Task: estimate the the study of a defect (r2SCAN, against HSE06's band edges) result for N_O in InRhV₂O₈ (space group Pmma, No. 51).
Answer: defect formation energy E_f (EF at midgap, most favorable chemical potentials) 2.52 eV, acceptor PL peak energy 1.24 eV and classical carrier capture barrier ΔEb 1.02 eV